Computed values

crystal	system	functional	remark	two-body interaction energy at 1.3 Å separation [eV]	two-body interaction energy at 1.4 Å separation [eV]	two-body interaction energy at 1.5 Å separation [eV]	two-body interaction energy at 1.6 Å separation [eV]	two-body interaction energy at 1.8 Å separation [eV]	two-body interaction energy at 2 Å separation [eV]
single gas-phase pair of neutral As and Kr atoms	lowest electronic state found, relative to the separated-atom limit	scalar-relativistic Hartree-Fock	not checked against measurements	49.34	34.24	23.94	16.96	9.018	5.367